Calculated properties

theta-Al2O3, H_i-N_O, charge -1, spin 1/2, on the O site with 3 Al at a mean 1.83 Å, about Cs symmetry, nucleus: O with 3 Al at 1.78 Å, 2.93 Å from the atom with the most spin | DD-PBE0 on HSE06 geometries (remark: this charge is never the stable one) | ¹⁷O A_iso: -126 MHz | anisotropic ¹⁷O hyperfine coupling constant b (A∥ = a + 2b): -9.31 MHz | e²qQ/h for ¹⁷O: 2.91 MHz | net spin within the atom's Voronoi cell: 0.072 electrons
monoclinic HfO2 in P21/c, Sn on Hf's site next to W on Hf's site, charge 0, spin 1, about C1 symmetry, nucleus: O with 1 W at 2.02 Å and 2 Hf at 2.06 to 2.15 Å, 2.02 Å from the atom with the most spin | PBEsol on HSE06 geometries | ¹⁷O A_iso: -0.16 MHz | anisotropic ¹⁷O hyperfine coupling constant b (A∥ = a + 2b): -2.17 MHz | e²qQ/h for ¹⁷O: -2.15 MHz | net spin within the atom's Voronoi cell: 0.061 electrons
beta-Ga2O3, Li_Ga-Fe_Ga, charge +1, spin 3, on the Ga site with 4 O at a mean 1.84 Å and the Ga site with 6 O at a mean 2.00 Å, about C1 symmetry, nucleus: O with 2 Ga at 1.90 to 2.02 Å and 1 Li at 1.95 Å, 4.61 Å from the atom with the most spin | HSE06 hybrid DFT | ¹⁷O A_iso: -9.89 MHz | anisotropic ¹⁷O hyperfine coupling constant b (A∥ = a + 2b): -21.1 MHz | e²qQ/h for ¹⁷O: -12.5 MHz | asymmetry parameter of the electric-field-gradient (EFG) tensor: 0.48 | net spin within the atom's Voronoi cell: 0.832 electrons | s contribution to the site's PAW-sphere spin magnetisation: 0.013 electrons
ZrHfO4 in Pc, H_i-W_Hf, polar orthorhombic phase, Hf and Zr in alternate (001) planes, charge -2, spin 1/2, about C1 symmetry, nucleus: O with 1 Hf at 2.04 Å, 1 W at 2.06 Å, 1 Zr at 2.06 Å and 1 H at 2.20 Å, 2.06 Å from the atom with the most spin | HSE06 hybrid DFT | ¹⁷O A_iso: 1.76 MHz | anisotropic ¹⁷O hyperfine coupling constant b (A∥ = a + 2b): -5.82 MHz | e²qQ/h for ¹⁷O: -2.91 MHz | asymmetry parameter of the electric-field-gradient (EFG) tensor: 0.66 | net spin within the atom's Voronoi cell: 0.042 electrons | local p-channel spin population (PAW-sphere projection): 0.014 electrons
monoclinic ZrO2 in P21/c, Al on Zr's site next to Hf on Zr's site, charge 0, spin 1/2, about C1 symmetry, nucleus: O with 3 Zr at 2.03 to 2.18 Å, 2.97 Å from the atom with the most spin | PBEsol on HSE06 geometries (remark: a lower, rearranged state exists) | ¹⁷O A_iso: -2.30 MHz | anisotropic ¹⁷O hyperfine coupling constant b (A∥ = a + 2b): -5.66 MHz | e²qQ/h for ¹⁷O: -0.94 MHz | net spin within the atom's Voronoi cell: 0.035 electrons
MgO in Fm-3m, Al on Mg's site next to a vacancy of Mg, charge +1, spin 1, about C2v symmetry, nucleus: O with 5 Mg at 2.14 to 2.23 Å, with the most spin, mean of 2 alike | DD-PBE0 on HSE06 geometries | ¹⁷O A_iso: -26.3 MHz | anisotropic ¹⁷O hyperfine coupling constant b (A∥ = a + 2b): -62.9 MHz | e²qQ/h for ¹⁷O: -16.0 MHz | net spin within the atom's Voronoi cell: 0.856 electrons
C-type Y2O3, Zr_Y-F_O, charge +1, spin 1/2, on the Y site with 6 O at a mean 2.28 Å, about C1 symmetry, nucleus: O with 4 Y at 2.24 to 2.31 Å, 4.19 Å from the atom with the most spin | PBEsol on HSE06 geometries | ¹⁷O A_iso: -8.04 MHz | anisotropic ¹⁷O hyperfine coupling constant b (A∥ = a + 2b): -2.70 MHz | e²qQ/h for ¹⁷O: -0.81 MHz | net spin within the atom's Voronoi cell: 0.046 electrons
alpha-quartz SiO2, K_i-C_O, charge +1, spin 1, about C1 symmetry, nucleus: O with 2 Si at 1.62 to 1.63 Å and 1 K at 3.21 Å, 2.74 Å from the atom with the most spin | HSE06 hybrid DFT | ¹⁷O A_iso: -12.7 MHz | anisotropic ¹⁷O hyperfine coupling constant b (A∥ = a + 2b): -1.67 MHz | e²qQ/h for ¹⁷O: -5.26 MHz | asymmetry parameter of the electric-field-gradient (EFG) tensor: 0.17 | net spin within the atom's Voronoi cell: 0.028 electrons | s contribution to the site's PAW-sphere spin magnetisation: 0.003 electrons